DFT results

We ran r2SCAN+rVV10 on the band of the antisymmetric deformation of CH3 bonded to Si (6 modes per cell) at the reacting site before the step O-SiMe3* + HfCl4 → O-HfCl3* + SiMe3Cl (earlier: SiMe3(NMe2) binds at O-H and loses NMe2 as HNMe2) on low-cristobalite SiO2(101) (single-silanol coverage: 4.9 nm⁻²) (computational cell 1.6 nm² in area) (remark: such values missed their lab check in r2SCAN+rVV10) and found that its harmonic vibrational frequency (intensity-weighted average) is 1455 1/cm and its harmonic wavenumber after deuteration (H → D) is 1049 1/cm.